Si-terminated NiSi2(111) with one Si atom in the surface plane replaced by Ga
functional: rev-vdW-DF2
vertical offset of Ga above the highest atoms of the clean substrate: 0.20 Å
Ga off-centering distance: 0.20 Å
Ga–Ni nearest-neighbour distance: 2.44 Å
Ga–Si nearest-neighbour distance: 2.75 Å
net charge on gallium (Bader partitioning): 0.34 e
largest shift in a host atom's position: 0.04 Å

substitutional Ga on the Si site 3.1 Å below the Ni-terminated δ-Ni2Si(100) surface, indices refer to a cell with b < a < c
functional: rev-vdW-DF2
vertical offset of Ga above the highest atoms of the clean substrate: -3.09 Å
Ga off-centering distance: 0.02 Å
Ga–Ni nearest-neighbour distance: 2.36 Å
net charge on gallium (Bader partitioning): 0.36 e
largest shift in a host atom's position: 0.09 Å

single Ga dopant replacing a host atom 4.4 Å under the Mo(110) surface
functional: rev-vdW-DF2
vertical offset of Ga above the highest atoms of the clean substrate: -4.41 Å
Ga off-centering distance: 0.04 Å
Ga–Mo nearest-neighbour distance: 2.74 Å
net charge on gallium (Bader partitioning): -0.16 e
largest shift in a host atom's position: 0.05 Å

single Ga dopant replacing a host atom 4.6 Å under the Pt(111) surface
functional: rev-vdW-DF2
vertical offset of Ga above the highest atoms of the clean substrate: -4.56 Å
Ga off-centering distance: 0.02 Å
Ga–Pt nearest-neighbour distance: 2.72 Å
net charge on gallium (Bader partitioning): 0.94 e
largest shift in a host atom's position: 0.06 Å

Si-terminated CoSi2(111) with one Co atom 0.7 Å below the surface replaced by Ga, structural relaxation displaces gallium from the site
functional: rev-vdW-DF2
vertical offset of Ga above the highest atoms of the clean substrate: 0.41 Å
Ga off-centering distance: 1.10 Å
Ga–Si nearest-neighbour distance: 2.42 Å
net charge on gallium (Bader partitioning): 0.05 e
largest shift in a host atom's position: 0.26 Å

Si-terminated ZrSi2(021) with one Zr atom 1.1 Å below the surface replaced by Ga, axes c < a < b, Ga relaxes off the site
functional: rev-vdW-DF2
vertical offset of Ga above the highest atoms of the clean substrate: 0.09 Å
Ga off-centering distance: 1.20 Å
Ga–Si nearest-neighbour distance: 2.48 Å
net charge on gallium (Bader partitioning): 0.31 e
largest shift in a host atom's position: 0.24 Å

Si-terminated NbSi2(10-12) with one Nb atom 4.1 Å below the surface replaced by Ga
functional: rev-vdW-DF2
vertical offset of Ga above the highest atoms of the clean substrate: -4.06 Å
Ga off-centering distance: 0.30 Å
Ga–Si nearest-neighbour distance: 2.57 Å
Ga–Nb nearest-neighbour distance: 2.90 Å
net charge on gallium (Bader partitioning): 0.20 e
largest shift in a host atom's position: 0.24 Å

one gallium atom incorporated on the silicon sublattice of NiSi at 4.9 Å below the Ni/Si-terminated (111) face, indices refer to a cell with b < a < c
functional: rev-vdW-DF2
vertical offset of Ga above the highest atoms of the clean substrate: -4.89 Å
Ga off-centering distance: 0.06 Å
Ga–Ni nearest-neighbour distance: 2.37 Å
Ga–Si nearest-neighbour distance: 2.70 Å
net charge on gallium (Bader partitioning): 0.40 e
largest shift in a host atom's position: 0.13 Å

Si-terminated IrSi(011) slab with Ga substituted at one Si site 4.5 Å below the surface, indices refer to a cell with b < a < c
functional: rev-vdW-DF2
vertical offset of Ga above the highest atoms of the clean substrate: -4.48 Å
Ga off-centering distance: 0.16 Å
Ga–Ir nearest-neighbour distance: 2.51 Å
Ga–Si nearest-neighbour distance: 2.77 Å
net charge on gallium (Bader partitioning): 0.64 e
largest shift in a host atom's position: 0.27 Å

Ru(10-10) with one top-layer Ru atom replaced by Ga
functional: rev-vdW-DF2
vertical offset of Ga above the highest atoms of the clean substrate: 0.13 Å
Ga off-centering distance: 0.13 Å
Ga–Ru nearest-neighbour distance: 2.65 Å
net charge on gallium (Bader partitioning): 0.26 e
largest shift in a host atom's position: 0.06 Å